Simulation summary

crystal  space group  theory  modulus of rigidity (Hill average) [GPa]  E_Hill [GPa]  C11 [GPa]  C12 [GPa]  C13 [GPa]  C33 [GPa]
InSc4N5  R3m  SevenNet-0 (machine-learned potential)  47.08  127.1  223.2  112.2  93.50  227.3